Within r2SCAN, hexagonal Al3 Be1 Zr2 (space group No. 194) is found to have a density of 4.55 g/cm³, an energy above competing phases of 34 meV/atom, a cohesive energy of 4.82 eV/atom and a states at Fermi level of 0.46 per eV per atom. monoclinic C1 F7 N1 (space group No. 8) was studied in the Bethe-Salpeter equation for an X-ray absorption spectrum (on r²SCAN's bands), where its cross-section at the first peak of the N K edge by the Bethe-Salpeter equation equals 25.1 Mb.